First-principles data

| compound | symmetry | case | functional | remark | result |
|---|---|---|---|---|---|
| α-cristobalite SiO2(101) surface with 4.9 single silanol groups per nm² | - | Mo atom (bonded to 5 Cl, and to O of the surface) of intact adsorbed MoCl5, coverage = 0.61/nm2 | r²SCAN on r²SCAN+rVV10 geometries | - | Bader charge of Mo (ground state) 2.12 e; Bader charge of Mo (with the core hole, counting its charge) 1.78 e; local spin moment of Mo (ground state) 0.84 μB; local spin moment of Mo (with the core hole) 0.78 μB; adsorbate's gain of Bader electrons with the core hole (which overstates the charge transfer) 0.21 |
| zinc-blende Ge0.5Si0.5 | - | Na_Si, ordered structure, neutral charge state with 1 unpaired electron | hybrid DFT (HSE06) | rough, as its spin state depends on the k-points; rough, as an atom is too loosely held to be harmonic | stretching force constant between Na and Ge (the nearest Ge among the neighbors of Na and of its starting site) 3.5 eV/Å²; stretching force constant between Na and Ge (the 2nd to 4th nearest Ge among the neighbors of Na and of its starting site) 2.7 eV/Å² |
| ZB GaAs | - | Va_Ga–Te_As, charge 0, spin 1, about C3v symmetry, nucleus: As with 4 Ga at 2.45 to 2.48 Å, 4.12 Å from the atom with the most spin, mean of 6 alike | r²SCAN on HSE06 geometries | the ground state is unsure; probably depends on the cell's size | quadrupole coupling eQVzz/h of ⁷⁵As 13.4 MHz; net spin on the atom (in its Voronoi cell) 0.044 electrons |
| β-Si3N4(0001) surface terminated with 6.0 NH2 and 6.0 NH per nm² | - | band of the Si-N stretch of NH2 bonded to Si (mixed with the motion of the slab's own bonds; the lower in wavenumber of 2 such; one mode per cell) at the reacting site after the step Ru(dmbd)(CO)3 → Ru(dmbd)(CO)2* + CO (dmbd = 2,3-dimethylbutadiene), simulation cell of 1.5 nm² | DFT (PBEsol) | not checked against measurements; the product may have lower forms | infrared intensity (per cell, field normal to the surface) 16 km/mol |
| single Cr atom adsorbed on monolayer hexagonal BN | - | - | r²SCAN+rVV10 | this method missed its lab check on metal adatoms | adsorption energy from the free atom (negative if bound) -0.255 eV |
| O adatom on Mo(321) precovered with 10.8 O atoms per nm² | - | A = 1.67 nm² | r²SCAN+rVV10//rev-vdW-DF2 | the same calculation in rev-vdW-DF2 missed its lab check on clean surfaces; the clean surface's cell may differ in width | change in adsorption energy from the clean surface (positive if weaker) 0.66 eV |
| reaction 2 Ni(CH2CHCH2)Cp(g) + 7 Al(CH3)3(g) + 17/2 H2(g) → Ni2Al3(s) + 2 Al(CH2CHCH2)(CH3)2(g) + 2 AlCp(g) + 17 CH4(g) | - | - | CCSD(T) with measured sublimation enthalpies and rev-vdW-DF2's formation energy of the solid | - | reaction enthalpy at 298 K -11.64 eV |
| aqueous [NiF(H2O)5]²⁺ + e⁻ = [NiF(H2O)5]⁺ | - | - | ωB97M-V/C-PCM//B3LYP-D4 with no outer waters and a literature proton hydration energy | the same calculation in ωB97M-V/SMD missed its lab check | standard reduction potential vs SHE 3.58 V |
| polar Pca2₁ phase of Hf0.75Zr0.25O2 with 6.25 cat.% Ti | - | cell relaxed to zero stress, single Hf23Zr7Ti2O64 SQS, lowest-energy polarization inversion path found with no imposed uniformity, 32 f.u. | HSE06 on r²SCAN+rVV10 geometries | not checked against measurements | switching barrier 67.4 meV per formula unit |
| alpha-Al2O3 | R-3c | N on O's site, net spin 0 μB at charge +3 and 1 μB at charge +2 | HSE06 + one-dimensional multiphonon theory | it has rearranged away from the named sites; a lower electronic state was found; from an extrapolated curve; other routes probably dominate; such values missed their lab check badly, and real capture can be far faster | direct multiphonon capture cross-section at 300 K (electron capture at charge +3) 4.2e-15 cm²; direct multiphonon capture cross-section at 150 K (electron capture at charge +3) 6.5e-15 cm²; direct multiphonon capture cross-section at 450 K (electron capture at charge +3) 4.7e-15 cm²; direct multiphonon capture coefficient at 300 K (electron capture at charge +3) 7.9e-08 cm³/s; activation energy of the capture cross-section near 300 K (electron capture at charge +3) 0.00 eV |
| AlAs(110) slab, otherwise clean | - | reaction CH3* + H* → CH4(g) (recombinative desorption) at two top atoms that face each other across a trough (Al-CH3 and As-H), simulation cell of area 1.36 nm² | rev-vdW-DF2//r²SCAN+rVV10 | r2SCAN+rVV10 missed its lab check on barriers | activation barrier 1.01 eV; reverse barrier (from the adsorbed products) 1.60 eV |
| H-capped 4H-SiC(000-1) with 9.2 H per nm² swapped for Cl (one H on every top C before exchange) | - | reaction H(surface) + HCl(g) → Cl(surface) + H2(g), cell area 0.98 nm² | r²SCAN+rVV10 | this method missed its lab check on metals; a rebuilt layer, which a real surface needn't reach; on the hexagonally stacked one of this polytype's two terraces | mean reaction energy (from zero up to this coverage) 0.96 eV; mean reaction energy (from 6.1 per nm² up to this coverage) 0.99 eV |